Calculated properties

Cu single atom on defective free-standing 1H-MoS2 monolayer with one missing Mo atom, landing site, 80 atoms in the sheet supercell; HSE06+rVV10 on r2SCAN+rVV10 geometries; ε_HOMO relative to E_vac on the atom's side: -6.00 eV; lowest unoccupied eigenvalue aligned to the electrostatic vacuum potential on the atom's side: -5.17 eV
SiF4/a-SiO2 with 4.1 surface OH groups per nm², non-dissociative adsorption, θ = 0.69 nm⁻²; RPBE-D3//r2SCAN+rVV10 (remark: the same calculation in r2SCAN+rVV10 missed its lab check; one small patch, and a learned potential made the glass; the surface is metastable, as it has a lower form); adsorption energy (negative if bound): -0.40 eV
H_i near the interface of nitrided SiO2 with polar-face 4H-SiC, 1.0 Å into the 4H-SiC from interface 1, the Si face, (0001), of 4H-SiC against nitrided SiO2, bonded to 1 C + 1 Si at charge +1, bonded to 2 Si at charge -1, Fermi level at the VBM of 4H-SiC, against H2 molecules; r2SCAN (remark: one site in one model; its depth differs with its charge; not checked against measurements); formation energy of the -1 charge state: 3.68 eV
β-Si3N4(0001) (θ_F = 6.0 nm⁻², θ_NH = 6.0 nm⁻²), top Si atom (originally bonded to 3 N and 1 F) carrying 1 I (the surface has 1 F fewer), periodic surface cell, 1.50 nm² in area; r2SCAN+rVV10; Bader charge q of the silicon atom: 3.02 e; outward movement of the Si atom: 0.04 Å; shortest silicon–surface bond length: 1.69 Å; number of bonds anchoring the silicon atom to the surface that remain: 3
uncovered (0001) face of ruthenium, Hf atom (bonded to 12 C) of intact adsorbed HfCp2Me2, areal coverage of 0.99 per square nanometer; RPBE ΔSCF on r2SCAN+rVV10 geometries (remark: its lab check passed, but had no case like this; its calibration, in a metal, may not carry over; at best metastable, as a reacted form is lower; a charge-transfer final state, so the main line may lie higher; less sure for a transition metal in a compound); Hf 4f7/2 binding energy (referenced to the Fermi level, calibrated to one measured line): 15.68 eV
underdense amorphous InGaZnO4 of density 5.24 g/cm³, O atom (bonded to 1 In, 1 Ga and 2 Zn; 2.24 Å from the defect) at an O vacancy (charge 0; the missing O was bonded to 2 Ga and 1 Zn; nearest metals Ga at 1.7 Å, Ga at 1.8 Å, Zn at 1.9 Å, Zn at 2.9 Å and Zn at 3.6 Å); HSE06 on r2SCAN geometries (remark: such values missed their lab check; a learned potential made the glass); nuclear quadrupole coupling constant C_Q of ¹⁷O: -3.31 MHz
amorphous In-Ga-Zn oxide (In:Ga:Zn = 3:1:1), In atom (neighbours O at 2.08, 2.11, 2.13 and 2.16 Å; nearest metal Zn at 3.13 Å; 2.22 Å from the defect) with the most spin in its sphere at an O vacancy (charge +1; the missing O was bonded to 3 In and 1 Ga; nearest metals Ga at 1.7 Å, In at 2.2 Å, In at 2.5 Å, In at 2.9 Å and In at 3.4 Å); LAK on r2SCAN geometries (remark: not checked against measurements; a learned potential made the glass; the isotropic part lacks core polarization; this form is never the stable one in HSE06); isotropic hyperfine constant A_iso of ¹¹⁵In: 1880 MHz; ¹¹⁵In A-tensor principal value (smallest by absolute value): 1811 MHz; principal ¹¹⁵In hyperfine coupling constant of intermediate magnitude: 1817 MHz; principal value of A(¹¹⁵In) with the largest magnitude: 2013 MHz
diamond cubic Si (space group Fd-3m, no. 227), Ge_Si–H_i, spin magnetic moments of 1 and 0 μB in charge states 0 and -1, respectively, metastable in charge state 0; HISS (remark: one charge is never the lowest (negative U); such values missed their lab check); ΔE_rel at q = 0, initial geometry q = -1: 0.15 eV; mean number of phonons emitted (Huang–Rhys factor) on relaxing in charge state 0 from the charge -1 geometry: 7.7; effective phonon energy ħΩ in charge state 0, along the 0/-1 configuration coordinate: 19 meV; ΔE_rel at q = -1, initial geometry q = 0: 0.17 eV; mean number of phonons emitted (Huang–Rhys factor) on relaxing in charge state -1 from the charge 0 geometry: 8.4; effective phonon energy ħΩ in charge state -1, along the 0/-1 configuration coordinate: 20 meV